Within r2SCAN+rVV10, RbPbSbBr6 (P312) is found to have an average Rb Bader charge of 0.86 e, an average Pb Bader charge of 1.21 e, an average Sb Bader charge of 1.45 e and an average Br Bader charge of -0.59 e. Sr5InGe2 (I4/mcm) was studied in r²SCAN, where its average Sr Bader charge equals 1.25 e, its average In Bader charge equals -2.47 e and its average Ge Bader charge equals -1.89 e. BaCuAmS3 (Cmcm) was studied in r²SCAN, where its average Ba Bader charge equals 1.49 e, its average Cu Bader charge equals 0.43 e, its average Am Bader charge equals 1.69 e and its average S Bader charge equals -1.21 e. Within r2SCAN+rVV10, CuAl5Te8 (F-43m) is found to have an average Cu Bader charge of 0.24 e, an average Al Bader charge of 1.96 e and an average Te Bader charge of -1.25 e.